First-principles data

Compound; Symmetry; System; Functional; Remark; Result
intermediate in the aqueous cleavage of the Si-C bond of Si(OH)3-CH3 (a cluster model of a low-k organosilicate) by HF; -; "4 further explicit waters, etchant at 1 mol/L, associative path; at this point: adduct"; B3LYP-D4/C-PCM; -; "Si–C_LG distance (LG: leaving group) 1.865 Å; length of the new Si-F bond 1.724 Å; angle of the new bond relative to the bond to the leaving group 96 degrees"
CuAl2; I4/mcm; randomly placed Pd atoms on Cu sites, 2.9 per 100 lattice sites, or 9% of the Cu sites; PBEsol; -; density of states at the Fermi level 0.34 states/(eV atom)
Na_Zn at the 180° (21-30) domain wall in wurtzite ZnO; -; IDB* domain wall, kink-to-kink distance 2½ cells, step carried by the kinks already present, charge state q = -1, planar defect density of 1 per 89 Å² of wall; r2SCAN+rVV10; not checked against measurements; domain-wall motion barrier without the defect, for the same wall area 0.491 eV
amorphous Si3N4 slab bearing 4.3 NH2 and 4.3 NH per square nanometer of surface; -; etch step (*N)2(*NH)Si(OH) + H2O(g) + H2O(g) → (*N)2Si(OH)2···*NH2 + H2O(g) (H2O adding across the Si-N back bond (to *NH), with a second H2O as the proton's relay), reactive Si (initial bond lengths to O, N, N, N of 1.64, 1.71, 1.79, 1.86 Å), 1.16 nm² supercell; r2SCAN+rVV10; "one patch of a glass that a learned potential made; one site of one small amorphous model; other bonds change too; the surface is metastable, as it has a lower form"; "Si-O distance at the transition state (a bond that the reaction forms) 2.18 Å; O-H distance at the transition state (a bond that the reaction forms) 1.27 Å; N-H distance at the transition state (a bond that the reaction forms) 1.08 Å; O···H distance in the TS, shorter of the two bonds that break 1.17 Å; transition-state O-H bond length, longer of the two bonds broken 1.61 Å; lower-bound value of the transition structure's imaginary frequency 527 cm^-1"
polar orthorhombic (Pca21) ZrO2 with La on 6.25% of the cation sites and Ta on 6.25% of the cation sites; -; (001) layer under equibiaxial strain of 0%, one Zr28La2Ta2O64 special quasi-random cell, domain-wall-free switching with interchange of spacer and polar sublayers; r2SCAN+rVV10; -; "average anion displacement relative to the cations 0.560 Å; Z* of an anion averaged over its travel -1.98 e"
amorphous In-Ga-Zn oxide (In:Ga:Zn = 10:1:1); -; "O vacancy holding one H (charge -1; with two electrons trapped on metals)"; r2SCAN; "not checked against measurements; a learned potential made the glass; without the cell's charged background, about 0.2 eV higher per unit of positive charge; with the core hole its sign may differ; most sites may ionize in a larger cell; some sites aren't minima in HSE06; some sites include a lasting rearrangement of the glass; most sites are probably less stable than at charge +1"; "initial-state O 1s core-level shift (CLS) in binding energy versus the same atoms in the pristine host, averaged first over O within a 4 Å radius of the defect and then over 23 defect sites -0.03 eV; initial-state ΔE_B(O 1s) (mean for the defect's O neighbors within 4 Å, referenced to the same atoms in the defect-free cell, lowest of 23 sites) -0.16 eV; maximum over 23 defect sites of the mean initial-state O 1s core-level binding-energy shift of O atoms within 4 Å of the defect, relative to the same atoms without the defect 0.21 eV"
Co(CO)3(NO) adsorbed on Si-terminated CoSi2(111) precovered with 5.4 CH3 per nm²; -; 1.12 nm² cell; rev-vdW-DF2; the surface itself rearranges; "adsorbate Co–N bond length 1.90 Å; adsorbate N–O bond length 1.24 Å"
4H-SiC(0001) surface with every top-layer Si capped by one H, after 3.1 H per nm² are exchanged for Br; -; reaction H(surface) + 1/2 Br2(g) → Br(surface) + 1/2 H2(g), in-plane supercell area: 0.98 nm2; r2SCAN+rVV10; "this method missed its lab check on metals; on the hexagonally stacked one of this polytype's two terraces"; average ΔE of reaction over the coverage range from zero to the present coverage -1.48 eV
MgZnO2 (Pmc21) with 12.5% of the Mg sites occupied by Ga (2.6×10²¹ cm⁻³); -; long-range-ordered alloy, regularly spaced neutral dopants, constrained to the pristine r2SCAN cell, no SO coupling; HSE06 on r2SCAN geometries; this method missed its lab check; "optical mass for E ∥ a in the rigid-band model of the undoped crystal at matched electron density 0.567 m_e; optical (conductivity) effective mass of electrons in the b direction (undoped host, RBA, same carrier density) 0.584 m_e; rigid-band optical mass m*_opt along c of the undoped crystal at matched electron density 0.574 m_e"
fully strained Si0.5Ge0.5 epilayer on (001)-oriented silicon; -; "Ge atom (bonded to 4 Si at 2.40 to 2.60 Å; 2.2 Å from the defect's centre; 0.9 Å into the Si0.5Ge0.5 from the interface) at a Si vacancy (charge -2; 2.1 Å into the Si0.5Ge0.5 from the interface) in a stack"; PBEsol ΔSCF on HSE06 geometries; "atoms' shifts narrowly missed their lab check; one small model of the interface"; "Ge 2p core-level shift (CLS) from the mean binding energy inside the Si0.5Ge0.5 in the absence of the defect -0.72 eV; Ge 2p binding energy shift due to initial-state effects, relative to the line averaged over the Si0.5Ge0.5 interior before the defect is introduced -0.65 eV; total Ge 2p BE shift minus its initial-state part (ref. mean line inside defect-free Si0.5Ge0.5) -0.07 eV"
CH3CH(CH3)NH adsorbed on the Al-terminated NiAl(100) surface; -; -; rev-vdW-DF2; this method missed its lab check; formation energy taking CH4(g), NH3(g) and H2(g) as reference states 0.12 eV
amorphous In-Ga-Zn oxide (In:Ga:Zn = 1:4:1); -; O atom (bonded to 2 In, 1 Ga and 1 Zn at 1.91 to 2.24 Å), defect-free, quenched sample 7; r2SCAN; "such values missed their lab check; a learned potential made the glass"; "¹⁷O QCC (C_Q) -2.32 MHz; EFG asymmetry parameter η 0.60"